Simulation summary

A complex of interstitial Cu and Sc replacing Hf (Cuᵢ–Sc(Hf)) in monoclinic HfO₂ (net magnetization 1 μB (q = +1), 0 μB (q = 0)) was studied in DD-r2SCAN (remark: such values missed their lab check), where its vertical optical emission energy, conduction band to defect, charge +1 before capture equals 1.71 eV and its vertical excitation energy from the defect level to the CBM, initial charge state 0 equals 4.87 eV.
Within DFT-r2SCAN, Te replacing O (Te(O)) in sapphire (Al₂O₃) (total magnetization (μB): 1 for q = +3, 0 for q = +2, metastable minimum for q = +3) (remark: one charge is never the lowest (negative U); such energies were too low in their lab check) is found to have a vertical optical emission energy, conduction band to defect, charge +3 before capture of 4.39 eV, a vertical excitation energy from the defect level to the CBM, initial charge state +2 of 6.86 eV, a photon energy of vertical emission on hole capture at charge +2, if radiative of 0.29 eV and a vertical photoionization energy for hole emission from charge state +3 of 2.76 eV.
Within DFT-r2SCAN, vanadium replacing Ga in β-Ga₂O₃ (on Ga bonded to 4 O at 1.84 Å on average, magnetization 0 μB per cell at charge +2 and 1 μB per cell at charge +1, not the lowest-energy form at charge +1) (remark: such energies were too low in their lab check) is found to have a vertical optical emission energy, conduction band to defect, charge +2 before capture of 0.37 eV and a vertical excitation energy from the defect level to the CBM, initial charge state +1 of 2.67 eV.